Formula  Symmetry  Case  Functional  Remark  Energy of substitution [eV]
Pb3S2Se  P-1  P substituting for S (site 3 of 3), 1 in 12  GGA-PBE  doubtful: it includes the strain energy of another functional's geometry  1.70